First-principles data

According to DFT-PBEsol, an In(Ge) center (site 2 of 3) in ordered Sn₀.₄Ge₀.₆ (C2/m) (1 in 18) has a unit-cell edge length a of 7.391 Å, a lattice parameter b of 4.268 Å, a c-axis lattice parameter of 17.79 Å, an average bond length at the dopant site (4 nearest neighbors) of 2.651 Å and a volumetric strain based on volume per atom of 1.001 %.

According to DFT (r2SCAN), CaCu₂O₄ (I4₁/a) has a unit-cell edge length a of 5.717 Å and a c-axis lattice parameter of 9.425 Å.

At the DFT (r2SCAN) level, CaRu₂Ga₅ (C2/m) shows a unit-cell edge length a of 10.88 Å, a c-axis lattice parameter of 3.443 Å, a mass density of 7.056 g/cc, a mean nearest-neighbour distance of 2.575 Å and a mean interatomic distance between calcium and its 20 nearest neighbouring atoms of 3.465 Å.

At the hybrid DFT (HSE06) level, MgB₂C₂ (Pnnm) shows a unit-cell edge length a of 4.608 Å, a lattice parameter b of 7.220 Å and a c-axis lattice parameter of 2.759 Å.

According to DFT-PBEsol, CoAl₅ (P3̄m1) has a unit-cell edge length a of 2.802 Å, a c-axis lattice parameter of 13.00 Å, a mass density of 3.642 g/cc, a mean nearest-neighbour distance of 2.615 Å and a closest atom–atom distance of 2.428 Å.

At the DFT-PBEsol level, a (110) film of TiV5 (about 14 Å thick ({211} on the underlying cubic axes)) shows a unit-cell edge length a of 4.980 Å, a lattice parameter b of 4.993 Å, a mean nearest-neighbour distance of 2.437 Å and a vertical height h between the lowest and highest atoms of 12.87 Å.

At the DFT (r2SCAN) level, Cu₂ZnGeS₂Se₂ (Pmn2₁) shows a unit-cell edge length a of 7.676 Å, a lattice parameter b of 6.644 Å and a c-axis lattice parameter of 6.307 Å.

At the DFT (r2SCAN) level, TaMo7 (R-3m) shows a unit-cell edge length a of 4.479 Å, a c-axis lattice parameter of 21.94 Å, a mass density of 11.14 g/cc, a mean nearest-neighbour distance of 2.714 Å and a closest atom–atom distance of 2.708 Å.